First-principles data

| Crystal | Symmetry | Method | Result |
|---|---|---|---|
| O8 Tl1 U1 V2 | P-3m1 | r2SCAN+U | m*_DOS (electrons) 3.0 m₀; conduction band effective density of states N_c at 300 K 1.3e+20 cm⁻³; spacing of the two lowest conduction bands in the spin channel of the CBM 0.00 eV; opposite-spin CB edge relative to the overall CB minimum 0.27 eV; m_dh* 22 m₀; valence-band effective DOS at 300 K 2.6e+21 cm⁻³ |
| Cs2 F5 O1 Ru1 Tl1 | I4mm | DFT-r2SCAN | m*_DOS (electrons) 24 m₀; conduction band effective density of states N_c at 300 K 2.9e+21 cm⁻³; spacing of the two lowest conduction bands in the spin channel of the CBM 0.00 eV; m_dh* 21 m₀; valence-band effective DOS at 300 K 2.5e+21 cm⁻³; energy separation to the next valence band of the same spin 0.41 eV |
| K3 Sb1 Te4 | I-43m | r2SCAN+rVV10 | m*_DOS (electrons) 0.42 m₀; conduction band effective density of states N_c at 300 K 6.7e+18 cm⁻³; ΔE to next CB 2.30 eV; effective mass (holes) 1.2 m₀; m_dh* 2.4 m₀; valence-band effective DOS at 300 K 9.3e+19 cm⁻³ |
| Dy5 O12 Tc2 | C2/m | DFT-r2SCAN | m*_DOS (electrons) 8.3 m₀; conduction band effective density of states N_c at 300 K 6e+20 cm⁻³; spacing of the two lowest conduction bands in the spin channel of the CBM 0.94 eV; effective mass (holes) 4.5 m₀; m_dh* 5.4 m₀; valence-band effective DOS at 300 K 3.2e+20 cm⁻³ |